First-principles data

| crystal | space group | case | theory | remark | result |
|---|---|---|---|---|---|
| cristobalite-like germanium diselenide | I-42d | gold interstitial defect, Δμ_i = 0 for all elements, relative to the elemental phases | HSE06 | a lower state may be missing; not checked against measurements | formation energy with Fermi level in mid gap 0.68 eV; most stable charge with Fermi level in mid gap 1 e; formation energy with Fermi level at valence band top (charge +1) -0.54 eV; formation energy with Fermi level at valence band top (charge 0) 1.54 eV |
| ZnF2 (110) | - | reaction Zn* + THF(g) → Zn(THF)* at a top Zn atom (originally bonded to 5 F), 1.65 nm² slab cell | r2SCAN+rVV10 | not checked against measurements | reaction energy of the ligand's uptake -1.53 eV |
| otherwise H-passivated Ge(001)-2×1 surface | - | reaction P(SiH3)3(g) → P(SiH3)2* + SiH3* (dissociative adsorption) at the two atoms of one dimer (bare Ge and bare Ge), in-plane supercell area 2.56 nm² | r2SCAN+rVV10 | not checked against measurements | adsorption energy before reaction (negative if bound) -1.35 eV; reaction energy (from the separated reactants to the product) -2.08 eV |
| Ga-La codoped zincblende AlN with 16.7% and 16.7% of the cations replaced, respectively | - | 0 GPa, Al32Ga8La8N48 quasirandom supercell, single configuration | PBEsol | not checked against measurements | lattice constant a 4.577 Å |
| silanol-terminated SiO2 (α-cristobalite, (101) face) with 4.9 single ≡Si–OH sites per nm² | - | C atom (in C13H17O4Zr; bonded to H, 2 C and Zr; C-C 1.41 to 1.42 Å, C-Zr 2.52 Å; one of 4 alike) of the adsorbed product of the step O-Zr(MeCp)2(OMe)* + O3 → O-Zr(MeCp)(OMe)(MeCpO3)* (earlier: Zr(MeCp)2Me(OMe) binds at O-H and loses Me as CH4), surface coverage 0.61 nm⁻² | r2SCAN+rVV10 | the product may have lower forms | bond length C-H 1.08 Å; height above the adsorbate-free surface's top heavy atom 3.9 Å |
| InP(110) surface without adsorbates | - | recoil ejection of P from the surface, cell 1.47 nm², 0 K, P lying 0.01 Å below the highest atom (3 P-In bonds to the surface) recoiling with 7.278 eV at 25° from the outward normal, azimuth random and open, single trajectory | r2SCAN molecular dynamics | - | gain in potential energy (at 9.49 fs) 0.85 eV; gain in potential energy (at 18.42 fs) 2.14 eV; gain in potential energy (at 28.58 fs) 3.32 eV; gain in potential energy (at 42.19 fs) 4.05 eV; gain in potential energy (at 57.36 fs) 4.46 eV; gain in potential energy (at 79.19 fs) 4.75 eV |
| clean NiSi(010) surface (indexed in Pnma with b as the shortest axis) | - | Ti atom (in I2Ti; bonded to 2 I, and to 3 Si and 3 Ni of the surface) of reacted TiI4 (split into I2Ti (on Ni and Si), I (on Si) and I (on Ni)), surface coverage 0.89 nm⁻² | RPBE ΔSCF on r2SCAN+rVV10 geometries | not checked against measurements; the thin slab distorts; the surface is metastable, as it has a lower form; other products may be lower; less sure for a transition metal in a compound | core-level Ti 2p3/2 binding-energy shift (relative to Ti bonded to 4 I in gaseous titanium tetraiodide, after adding the adsorbate-free surface's work function) -4.07 eV |
| surface reaction NiCl* + H* → Ni* + HCl* on the Al-terminated NiAl(100) surface | - | - | rev-vdW-DF2 | this method missed its lab check; freeing the products takes more than this barrier; the path's real top is probably higher; only an estimate, as no saddle converged; a reactant or product has no intact minimum | activation barrier from the separately adsorbed reactants 2.27 eV |